Within r2SCAN meta-GGA, antimony on the titanium site in Ti2AlC MAX phase (space group P63/mmc, No. 194) (1 in 16) is found to have a lattice constant a of 3.065 Å, a c lattice constant of 13.77 Å, an average distance from the dopant site to its 3 nearest neighbors of 2.361 Å and a lattice volume change on a per-atom basis of 0.863 %.
Within HSE06 hybrid DFT, the (100) surface of Fr5Br4I (space group Immm, No. 71) (7.9 Å film) is found to have an IP of 5.73 eV.
The (110) surface of NiAl4 (space group I4/mmm, No. 139) (3.9 Å film) was studied in DFT-LDA, where its electron work function equals 4.50 eV.
A neutral native platinum interstitial in ZrPtSe4 (space group C2/m, No. 12) (36-atom cell, from the pure elements) was studied in r2SCAN+D3(BJ), where its ΔEf equals 0.77 eV.